Ag2AlTe3 in Cc, Sb substituting for Te (site 3 of 3), 1 in 18 by HSE06 (remark: doubtful: it includes the strain energy of another functional's geometry) => substitutional energy -0.15 eV
Tl2InBiBr6 in R3, Te substituting for Br (site 2 of 2), 1 in 18 by PET-OMAD-S (machine-learned potential) => substitutional energy 1.55 eV
red lead in Pbam, orthorhombic, Pb-site Sc (Sc_Pb) (site 2 of 2), 1 in 12 by HSE06 => substitutional energy -4.56 eV
Sc4AsS4 in I4/m, tetragonal, As-site Ge (Ge_As), 1 in 4 by r2SCAN => substitutional energy 1.77 eV
HfZrSn2Se8 in P3m1, Sb substituting for Sn (site 1 of 2), 1 in 6 by r2SCAN+rVV10 => substitutional energy 0.88 eV
CsCl-type AlIr, Al-site Pt (Pt_Al), 1 in 16 by r2SCAN => substitutional energy 2.99 eV
B1 indium phosphide, P-site Te (Te_P), 1 in 27 by r2SCAN+rVV10+SOC (remark: doubtful: it includes the strain energy of another functional's geometry) => substitutional energy -0.28 eV
lithium triniobate in Cm, monoclinic, Li-site Na (Na_Li), 1 in 4 by HSE06 (remark: doubtful: it includes the strain energy of another functional's geometry) => substitutional energy 0.61 eV
D019 SnTi3 in P63/mmc, hexagonal, Sn-site Ir (Ir_Sn), 1 in 6 by r2SCAN => substitutional energy 0.04 eV
Mo3TiSe6Te2 in Imm2, orthorhombic, Se-site P (P_Se) (next to 3 Mo), 1 in 12 by LDA (remark: doubtful: it includes the strain energy of another functional's geometry) => substitutional energy 1.09 eV
ordered Na2AgP0.5Sb0.5 in Amm2, orthorhombic, Sb-site Ge (Ge_Sb), 1 in 4 by HSE06 (remark: doubtful: it includes the strain energy of another functional's geometry) => substitutional energy 1.86 eV
Pd2YLa in P4/mmm, tetragonal, Pd-site Pt (Pt_Pd), 1 in 16 by PET-OMat-S (machine-learned potential) => substitutional energy -0.69 eV
Ca3LaPd4 in P4/mmm, Mg substituting for Ca (next to 6 Ca and 8 Pd), 1 in 12 by PBEsol => substitutional energy 0.24 eV
LaRhSn in P31m, Bi substituting for Sn, 1 in 9 by r2SCAN => substitutional energy 0.12 eV
Cu2CdSnTe4 in I-42m, Mn substituting for Cd, 1 in 4 by r2SCAN+rVV10 => substitutional energy -0.06 eV
Ti2PtPdGa2 in P-6m2, Al substituting for Ga (next to 3 Pd, 2 Pt and 6 Ti), 1 in 12 by MACE-MPA-0 (machine-learned potential) => substitutional energy -0.13 eV
post-perovskite magnesium metasilicate, Si-site Sn (Sn_Si), 1 in 12 by r2SCAN => substitutional energy 4.25 eV
Al2CuHf in P4/mmm, tetragonal, Hf-site Zr (Zr_Hf), 1 in 8 by r2SCAN+D3(BJ) => substitutional energy -0.24 eV
C15 Co2Nb in Fd-3m, cubic, Co-site Rh (Rh_Co), 1 in 16 by LDA (remark: doubtful: it includes the strain energy of another functional's geometry) => substitutional energy 0.11 eV
H2I3 in Fdd2, orthorhombic, I-site S (S_I) (site 1 of 2), 1 in 18 by HSE06+D3(BJ) (remark: doubtful: it includes the strain energy of another functional's geometry) => substitutional energy 1.49 eV
RuIr6Ga in P4/mmm, Ge substituting for Ga, 1 in 4 by PET-OMat-S (machine-learned potential) => substitutional energy 0.63 eV
delta-tungsten carbide, W-site vanadium, 1 in 18 by r2SCAN => substitutional energy 0.07 eV
AlZr3C2 MAX phase in P63/mmc, hexagonal, Al-site In (In_Al), 1 in 6 by r2SCAN => substitutional energy -0.32 eV
Ga2BaSe4 in Cccm, orthorhombic, Se-site S (S_Se) (site 1 of 2), 1 in 16 by HSE06 (remark: doubtful: it includes the strain energy of another functional's geometry) => substitutional energy -0.08 eV